Computed values

r2SCAN+rVV10 gives initially clean Mo(100) after adsorption of 2.5 Br atoms per nm² (surface unit cell of 0.79 nm²) (remark: from a provisional projection; r2SCAN+rVV10's magnetism here may be an artefact) a mean Br-Mo ICOHP (added Br bonded to 4 Mo) of -1.39 eV and a mean Br-Mo bond order ICOBI (added Br bonded to 4 Mo) of 0.22.